First-principles data

According to CCSD(T) on pairs of molecules (with Hartree-Fock, MP2 and D4 for the rest), H2SO4 (C2/c) has a CCSD(T) lattice energy of 103.9 kJ mol⁻¹.